First-principles data

| crystal | symmetry | method | incompressibility [GPa] |
|---|---|---|---|
| Ag$_2$AuIn | P3m1 | PET-OMAD-S (machine-learned potential) | 100 |
| Mo$_5$Nb | C2/m | PET-OMat-S (machine-learned potential) | 235 |
| CrTi2HfN4 | Cm | MACE-MPA-0 (machine-learned potential) | 222 |
| Sr4SbBiO | I4mm | MACE-MPA-0 (machine-learned potential) | 40 |